Computed values

| Crystal | Space group | Case | Theory | Remark | Result |
|---|---|---|---|---|---|
| exit-channel complex of the gas-phase MoO2F2 + BCl3 → MoO2ClF + BCl2F ligand exchange | - | singlet spin state | ωB97X-D3(BJ) | - | d(B–F) for the bond formed by the reaction 1.32 Å; Mayer bond order (MBO) of the B–F bond created during the reaction 1.24 |
| YAG (Y3Al5O12) | Ia-3d | Ag on Y's site | DD-RSH-CAM | - | dNN(Ag–O) at q = -1 2.18 Å; magnitude of the Ag displacement from its lattice site for defect charge -1 0.18 Å; dNN(Ag–O) at q = -2 2.45 Å; magnitude of the Ag displacement from its lattice site for defect charge -2 0.00 Å |
| MgF2(110) | - | top Mg atom (originally bonded to 5 F) carrying 1 NH2 (the surface has 1 F fewer), surface area of 1.58 nm² per cell | r2SCAN+rVV10 | a state may be metastable | Bader net atomic charge (NAC) of Mg 1.79 e; total net charge on the ligands (Bader) -0.83 e; outward movement of the Mg atom 0.14 Å; minimum Mg-surface bond length 2.02 Å; remaining back-bond count of the Mg atom to the surface 5 |
| the first transition state in the aqueous cleavage of the Si-Si bond of Si(SiH3)(OH)2-SiH3 (a cluster model of silicon) by water | - | 4 further explicit waters, in pure water, direct path with no adduct; at this point: Si-O forms, Si-Si breaks and H transfer | ωB97M-V/SMD//B3LYP-D4 | - | Si-Si Wiberg bond order (bond to the leaving group) 0.28; net atomic charge of the silicon centre from intrinsic atomic orbitals 1.42 e; leaving-silicon IAO charge -0.21 e; WBI of the forming Si–O bond 0.63 |
| 4H-silicon carbide | - | interstitial Ir atom (Ir_i), 4H polytype, charge -1, atom: Ir with 4 C at 2.02 to 2.24 Å and 6 Si at 2.15 to 2.59 Å, part of the defect | HSE06 ΔSCF on r2SCAN geometries | such values missed their lab check, which had only other elements; the frozen core may make Ir's shifts too large | Ir 4f core-level shift with respect to Ir_Si in the +1 charge state -2.97 eV |
| clean Ag(111) | - | ordered monolayer of the thiol C7H8S (R-SH → RS* + ½ H2, R = benzyl), 3.47 molecules per square nanometre, with 1 in the computational cell | optB88-vdW on rev-vdW-DF2 geometries | this kind of calculation missed its lab check; without the metal adatoms that real thiolates bind; such changes were mostly too negative; noisy by about 0.05 eV | work function shift relative to the uncoated surface -0.85 eV |
| α-cristobalite SiO2(101) with 4.9 single silanols per nm² | - | reaction O-H* + AlMe2Cl → O-AlMe2* + HCl (first ligand exchange), 1.63 nm² cell | RPBE//r2SCAN+rVV10 | not checked against measurements | binding energy of the reactant to the surface (negative if bound) -0.51 eV; reaction energy from separated reactants to separated products -0.10 eV; reaction energy ΔEr before product desorption, referenced to the separated reactants -0.16 eV; gaseous product desorption energy 0.05 eV |
| rearranged form of fluorinated wurtzite ZnO(10-10), with F | - | recoil ejection of F from the surface, PKA: outermost F, 2 F-Zn bonds to the surface, polar angle 25° from the outward normal, random unblocked azimuth, 1.34 nm² cell, 0 K | HSE06 on r2SCAN geometries | not checked against measurements | ΔE for removal of neutral F to infinity (all atoms frozen) 5.47 eV |